Simulation summary

At the r2SCAN on HSE06 geometries level, Al on Hf's site next to interstitial H in HfZrO4 (Pc) (polar orthorhombic phase, Hf and Zr in alternate (001) planes, charge -1, spin 1/2, about C1 symmetry, nucleus: Zr with 7 O at 2.04 to 2.31 Å, 3.55 Å from the atom with the most spin) (remark: not checked against measurements; this charge is never the stable one) shows a ⁹¹Zr nuclear quadrupole coupling constant (NQCC) of 21.0 MHz.
According to DD-PBE0 on HSE06 geometries, C on O's site next to C on O's site in monoclinic ZrO2 (P21/c) (charge -1, spin 1/2, on the O site with 4 Zr at a mean 2.21 Å and the O site with 3 Zr at a mean 2.09 Å, about C1 symmetry, nucleus: Zr with 6 O at 2.08 to 2.29 Å and 1 C at 2.38 Å, 3.72 Å from the atom with the most spin) (remark: not checked against measurements; this charge is never the stable one) has a ⁹¹Zr nuclear quadrupole coupling constant (NQCC) of -33.5 MHz.